{"formula": "anti-bixbyite zinc nitride", "xc": "r2SCANh", "magnetization M [Bohr magnetons per atom]": 0.00}
{"formula": "trigonal I1 Na1 Ni1 O6", "sg": "P312", "xc": "r2SCAN+U", "magnetization M [Bohr magnetons per atom]": 0.00}